Within r2SCAN, the (101) surface of Sr5CaZn4 [P4/mmm] (11.3 Å film) is found to have a density of states within about 0.2 eV of the Fermi energy of 0.878 states/eV per atom.
The (11-20) surface of Sc2ZrO [P63/mmc] (7.9 Å film) was studied in LDA, where its density of states within about 0.2 eV of the Fermi energy equals 1.038 states/eV per atom.
an In3CuPt2La3(10-10) slab [P-62m, #189] (13.3-Å-thick slab) was studied in r²SCAN+SOC, where its density of states within about 0.2 eV of the Fermi energy equals 0.671 states/eV per atom.
Within LDA, Ni2RhNb [Pmmn, #59] is found to have a density of states within about 0.2 eV of the Fermi energy of 0.505 states/eV per atom.
a Cu4Mo(110) slab [I4/mmm, #139] (7.2-Å-thick slab) was studied in PBEsol, where its density of states within about 0.2 eV of the Fermi energy equals 0.614 states/eV per atom.
a Zn2Cu2PdTi2(10-11) slab [R-3m, #166] (3.6-Å-thick slab) was studied in PBEsol, where its density of states within about 0.2 eV of the Fermi energy equals 0.986 states/eV per atom, its spin polarization P close to the Fermi level equals 19.65 % and its maximum local spin moment equals 0.438 μ_B.
a Ni3Fe4(11-20) slab [R3m, #160] (3.7-Å-thick slab) was studied in r2SCAN, where its density of states within about 0.2 eV of the Fermi energy equals 0.652 states/eV per atom, its spin polarization P close to the Fermi level equals -58.47 % and its maximum local spin moment equals 3.185 μ_B.
an Al3CuCo2(101) slab [P4/mmm, #123] (5.4-Å-thick slab) was studied in HSE12s (remark: doubtful: the cells may be in different spin or electronic states, so their differences needn't come from the stated change), where its density of states within about 0.2 eV of the Fermi energy equals 0.228 states/eV per atom.
a hexagonal ZrO(10-10) slab (12.1-Å-thick slab) was studied in PBEsol, where its density of states within about 0.2 eV of the Fermi energy equals 0.497 states/eV per atom.
a GaCuLaCa(110) slab [F-43m, #216] (10.2-Å-thick slab) was studied in HSE12s, where its density of states within about 0.2 eV of the Fermi energy equals 0.415 states/eV per atom.
A (100)-oriented film of Ga3Pd (thickness ~8 Å, Si replacing the outermost Ga atoms) was studied in PBEsol (remark: doubtful), where its density of states within about 0.2 eV of the Fermi energy equals 0.313 states/eV per atom.
a Cu2PdTi2(110) slab [P4/nmm, #129] (9.0-Å-thick slab) was studied in PBEsol, where its density of states within about 0.2 eV of the Fermi energy equals 0.691 states/eV per atom.
a MoW2Ta(010) slab [Immm, #71] (4.5-Å-thick slab) was studied in HSE06, where its density of states within about 0.2 eV of the Fermi energy equals 0.834 states/eV per atom.
SnPt2Y2 [P4/mbm, #127] was studied in N12, where its density of states within about 0.2 eV of the Fermi energy equals 0.522 states/eV per atom.
A (110)-oriented film of InZnBa2 (~14 Å thick) was studied in r2SCAN, where its density of states within about 0.2 eV of the Fermi energy equals 0.840 states/eV per atom.
The (100) surface of Pd3AsSe [C2/m] (15.3 Å film) was studied in PBEsol, where its density of states within about 0.2 eV of the Fermi energy equals 0.495 states/eV per atom.
an ordered Hf2Ge0.5Si0.5(101) slab [P4/mcc, #124] (8.1-Å-thick slab) was studied in HSE06, where its density of states within about 0.2 eV of the Fermi energy equals 0.431 states/eV per atom.
Within PBEsol, an InZn2LaMg(100) slab [I-4m2, #119] (4.4-Å-thick slab) is found to have a density of states within about 0.2 eV of the Fermi energy of 1.099 states/eV per atom.
a NiRu2Y3(101) slab [P4/mmm, #123] (9.6-Å-thick slab) was studied in LDA, where its density of states within about 0.2 eV of the Fermi energy equals 0.729 states/eV per atom.
Within PBEsol, a (110)-oriented film of Cu2RhMg3 (thickness ~9 Å, Ag replacing the outermost Mg atoms) (remark: doubtful) is found to have a density of states within about 0.2 eV of the Fermi energy of 0.418 states/eV per atom.
Within PBEsol, a (001) film of Fe4Al3 (about 10 Å thick ({100} on the underlying cubic axes), with Si for the outermost Al) is found to have a density of states within about 0.2 eV of the Fermi energy of 0.580 states/eV per atom, a spin polarization P close to the Fermi level of -22.29 % and a maximum local spin moment of 2.079 μ_B.
The (0001) surface of PtCu3 [P63/mmc] (4.2 Å film) was studied in LDA (remark: doubtful), where its density of states within about 0.2 eV of the Fermi energy equals 0.458 states/eV per atom.
a Cu8Au(110) slab [I4/mmm, #139] (10.9-Å-thick slab) was studied in HSE06 (remark: doubtful), where its density of states within about 0.2 eV of the Fermi energy equals 0.275 states/eV per atom.
A (100)-oriented film of MoV2Nb8 (film thickness ~8 Å, plane indexed on the ordered lattice, Ta replacing the outermost V atoms) was studied in HSE06, where its density of states within about 0.2 eV of the Fermi energy equals 0.768 states/eV per atom.